DFT results

## rhombohedral O3 Sn1 Sr1 [R-3c], silver replacing strontium, with 25% silver
HSE results
cell spin magnetic moment: 1 μB

## monoclinic ordered Cd0.8Hg0.2S0.6Te0.4 [Cm], antimony replacing tellurium (site 1 of 2), substituted fraction x = 1/6
GGA-PBEsol results
remark: doubtful
cell spin magnetic moment: 0.111 μB
largest atomic spin magnetic moment: 0.027 μB

## 3R-YCuO2, calcium replacing yttrium, substituted fraction x = 1/7
LDA+U results
cell spin magnetic moment: 1 μB
largest atomic spin magnetic moment: 0.130 μB

## RaSr2F6 [I4/mmm], neutral H interstitial, 36-atom cell
rMS-RPBEl results
cell spin magnetic moment: 1 μB

## chalcopyrite CuAlTe2, manganese replacing aluminum, substituted fraction x = 1/10
r2SCAN+rVV10 results
remark: doubtful: the moment doesn't fit the electron count, so bands are partly filled on this k-mesh
cell spin magnetic moment: 4.247 μB
largest atomic spin magnetic moment: 4.357 μB

## monoclinic CsH6AsC2Se2 [C2/c], silicon replacing arsenic, substituted fraction x = 1/4
GGA-PBEsol results
cell spin magnetic moment: 1 μB
largest atomic spin magnetic moment: 0.259 μB

## Sc2TiInO [P4/mmm], Sn substituting for Ti, 1 in 6
GGA-PBEsol results
cell spin magnetic moment: 0.075 μB

## hexagonal Mo3 Ni2 O8 [P6_3mc], gallium replacing nickel (4-fold site), substituted fraction x = 1/4
LDA+U results
remark: doubtful: the moment doesn't fit the electron count, so bands are partly filled on this k-mesh
cell spin magnetic moment: 6.384 μB
largest atomic spin magnetic moment: 1.664 μB

## monoclinic Al1 As1 B2 P2 [C2], selenium replacing phosphorus (next to 2 Al and 2 B), substituted fraction x = 1/12
GGA-PBEsol results
remark: doubtful
cell spin magnetic moment: 0.106 μB
largest atomic spin magnetic moment: 0.020 μB

## ZnInGeN3 [P21], neutral Zn-on-Ge antisite, 36-atom cell
GGA-PBEsol results
remark: doubtful: the moment doesn't fit the electron count, so bands are partly filled on this k-mesh
cell spin magnetic moment: 0.921 μB
largest atomic spin magnetic moment: 0.185 μB

## InGaAlSb3 [P3m1], Si substituting for Al (site 2 of 2), 25% Si
r²SCAN results
remark: doubtful
cell spin magnetic moment: 0.120 μB
largest atomic spin magnetic moment: 0.045 μB

## monoclinic Al1 As2 In6 Sb5 [Cm], neutral indium vacancy (site 4 of 6), 42-atom simulation cell
DFT-LDA results
remark: doubtful
cell spin magnetic moment: 0.436 μB
largest atomic spin magnetic moment: 0.172 μB